DFT results

We ran HSE06, on the structure from r2SCAN+U, of the electrons alone, at long wavelengths on manganese metatitanate-I and found that its n_HSE06 is 2.248 and its HSE06 birefringence is 0.175. Measurements on it find a refractive index of 2.481 (pyrophanite, single crystal, at 589 nm, in the basal plane, natural mineral) and a size of the birefringence of 0.27 (pyrophanite, at 589 nm).